Calculated properties

Within HSE06 on r2SCAN geometries, an O atom (bonded to 2 In and 2 Zn at 2.00 to 2.29 Å) in amorphous InZnO_x (In/Zn = 1/3) (no defects, quench #3) (remark: such values missed their lab check; a learned potential made the glass) is found to have a ¹⁷O quadrupole coupling constant (C_Q) of 1.86 MHz.